Simulation summary

We ran PBE+U on monoclinic O10Ta3V (No. 6) ((001)-plane biaxial strain: +3%) and found that its computed band gap Eg is 1.73 eV.

When tetragonal NbO6Sr2Ti (No. 123) ((001)-plane biaxial strain: -1%) is calculated with r²SCAN+rVV10 (remark: doubtful: the k-mesh, or the interpolation on it, may be too coarse), the density of states within about 0.2 eV of the Fermi energy is 0.198 states/eV per atom.

We ran DFT (PBE) on hexagonal Fe2Mo (No. 194) (remark: doubtful) and found that its V/N is 12.2 A^3/atom.

When orthorhombic Au2FI (No. 38) is calculated with HSE06+SOC, the computed band gap Eg is 0.00 eV.

We ran PBE+U on monoclinic Co3F12K2Li (No. 12) and found that its E_f is -2.56 eV/atom.

We ran DFT (PBE) on monoclinic MoS4V (No. 14) (at a pressure of 5 GPa) and found that its net spin moment is 0.53 Bohr magnetons per atom.

When Cs2AgGaCl6 (P-3m1) (+2.4% uniaxial strain along [0001], other dimensions held) is calculated with SevenNet-l3i5+D3(BJ) (machine-learned potential) (remark: without LO-TO splitting), the highest phonon wavenumber at q = 0 (without LO–TO splitting) is 257 cm^-1.

When tetragonal CuI (No. 129) (uniaxial [110] strain of -2%) is calculated with PBE+D3(BJ), the lowest q = 0 optical phonon frequency ν_opt (minus sign if imaginary) is 15.99 cm^-1.

We ran PW91 on zinc blende CHf (No. 216) (uniaxial [111] strain of +2.4%) and found that its computed band gap Eg is 0.34 eV.

We ran DFT (PBE) on alpha-AgS2Sb (No. 15) (uniaxial [001] strain of +1.5%) and found that its computed band gap Eg is 1.33 eV. Measurements on unstrained AgS2Sb (miargyrite, C2/c) find a band gap of 1.7 eV.

We ran GW (G0W0 from PBE) on tetragonal Cl2KRb (No. 123) (uniaxial [100] strain of +1%) and found that its computed band gap Eg is 7.65 eV.

We ran r2SCAN meta-GGA on Al5BN6 (P3m1) and found that its electron band mass is 0.36 mₑ.